Compound; Symmetry; Case; observed; Functional; Result
orthorhombic magnesium orthovanadate (Mg3V2O8); Cmce, no. 64; -; optical gap = 3.85 eV (fundamental absorption boundary, optical absorption); r²SCAN; calculated direct gap E_g^dir 3.72 eV
tetragonal ordered Ga0.5Al0.5Sb (100); P-4m2, no. 115; GaSb termination above AlSb, from the bulk band edges; -; r²SCAN+rVV10; ionization energy 4.88 eV